DFT results

Q: What does r²SCAN+rVV10 shifted to the HSE06 gap give for NaTlAg2Te2 (P-3m1)?
A: The theoretical absorption threshold measured from the band-gap energy is 0.04 eV, the direct-transition absorption onset at α = 10 × 10⁴ cm⁻¹ is 2.37 eV, the direct optical absorption coefficient α at λ = 589 nm is 8.4 per μm and the ideal solar cell efficiency for a 0.5 μm thick absorber with direct absorption only is 30.5 %.

Q: What does r²SCAN+U+rVV10 shifted to the HSE06 gap give for CsPb$_2$MnCl$_8$ (P$\bar{1}$)?
A: The theoretical absorption threshold measured from the band-gap energy is 0.32 eV, the direct-transition absorption onset at α = 10 × 10⁴ cm⁻¹ is 4.53 eV, the direct optical absorption coefficient α at λ = 589 nm is 0.00 per μm and the ideal solar cell efficiency for a 0.5 μm thick absorber with direct absorption only is 11.5 %.

Q: What does r²SCAN+rVV10 shifted to the HSE06 gap give for KBa$_2$PaSe$_5$ (Immm)?
A: The theoretical absorption threshold measured from the band-gap energy is 0.28 eV, the direct-transition absorption onset at α = 10 × 10⁴ cm⁻¹ is 2.63 eV, the direct optical absorption coefficient α at λ = 589 nm is 0.027 per μm and the ideal solar cell efficiency for a 0.5 μm thick absorber with direct absorption only is 15.9 %.

Q: What does r²SCAN+rVV10 shifted to the HSE06 gap give for PbAt$_2$ (P6$_3$mc)?
A: The theoretical absorption threshold measured from the band-gap energy is 0.39 eV, the direct-transition absorption onset at α = 10 × 10⁴ cm⁻¹ is 2.96 eV, the direct optical absorption coefficient α at λ = 589 nm is 0.086 per μm and the ideal solar cell efficiency for a 0.5 μm thick absorber with direct absorption only is 13.1 %.

Task: estimate the r²SCAN+rVV10 shifted to the HSE06 gap result for RbAg$_2$VS$_4$ (Ama2).
Answer: theoretical absorption threshold measured from the band-gap energy 0.21 eV, direct-transition absorption onset at α = 10 × 10⁴ cm⁻¹ 2.24 eV, direct optical absorption coefficient α at λ = 589 nm 1.0 per μm and ideal solar cell efficiency for a 0.5 μm thick absorber with direct absorption only 18.8 %

Q: What does r²SCAN shifted to the HSE06 gap give for InIrSe$_3$ (R$\bar{3}$)?
A: The theoretical absorption threshold measured from the band-gap energy is 0.09 eV, the direct-transition absorption onset at α = 10 × 10⁴ cm⁻¹ is 1.84 eV, the direct optical absorption coefficient α at λ = 589 nm is 31 per μm and the ideal solar cell efficiency for a 0.5 μm thick absorber with direct absorption only is 29.6 %.

Task: estimate the r²SCAN+rVV10 shifted to the HSE06 gap result for K$_2$VP$_2$S$_7$ (C2/m).
Answer: theoretical absorption threshold measured from the band-gap energy 0.01 eV, direct-transition absorption onset at α = 10 × 10⁴ cm⁻¹ 3.91 eV, direct optical absorption coefficient α at λ = 589 nm 0.00 per μm and ideal solar cell efficiency for a 0.5 μm thick absorber with direct absorption only 16.3 %

Q: What does r²SCAN+U+rVV10 shifted to the HSE06 gap give for Rb2VI2Cl4 (I4/mmm)?
A: The theoretical absorption threshold measured from the band-gap energy is 0.15 eV, the direct-transition absorption onset at α = 10 × 10⁴ cm⁻¹ is 1.82 eV, the direct optical absorption coefficient α at λ = 589 nm is 15 per μm and the ideal solar cell efficiency for a 0.5 μm thick absorber with direct absorption only is 27.8 %.

Q: What does r²SCAN+rVV10 shifted to the HSE06 gap give for LiAgCeCl$_6$ (P$\bar{3}$1c)?
A: The theoretical absorption threshold measured from the band-gap energy is 0.16 eV, the direct-transition absorption onset at α = 10 × 10⁴ cm⁻¹ is 2.43 eV, the direct optical absorption coefficient α at λ = 589 nm is 0.00 per μm and the ideal solar cell efficiency for a 0.5 μm thick absorber with direct absorption only is 14.8 %.

Task: estimate the r²SCAN+U+rVV10 shifted to the HSE06 gap result for RbScTiBr$_6$ (C2/c).
Answer: theoretical absorption threshold measured from the band-gap energy 0.08 eV, direct-transition absorption onset at α = 10 × 10⁴ cm⁻¹ 4.68 eV, direct optical absorption coefficient α at λ = 589 nm 0.00 per μm and ideal solar cell efficiency for a 0.5 μm thick absorber with direct absorption only 7.2 %

Task: estimate the r²SCAN+rVV10 shifted to the HSE06 gap result for C$_{18}$H$_{16}$S$_2$ (P$\bar{1}$).
Answer: theoretical absorption threshold measured from the band-gap energy 0.02 eV, direct-transition absorption onset at α = 10 × 10⁴ cm⁻¹ 2.62 eV, direct optical absorption coefficient α at λ = 589 nm 0.00 per μm and ideal solar cell efficiency for a 0.5 μm thick absorber with direct absorption only 13.1 %

Q: What does r²SCAN+rVV10 shifted to the HSE06 gap give for Ba2S3 (I41md)?
A: The theoretical absorption threshold measured from the band-gap energy is 0.03 eV, the direct-transition absorption onset at α = 10 × 10⁴ cm⁻¹ is 4.66 eV, the direct optical absorption coefficient α at λ = 589 nm is 0.00 per μm and the ideal solar cell efficiency for a 0.5 μm thick absorber with direct absorption only is 8.6 %.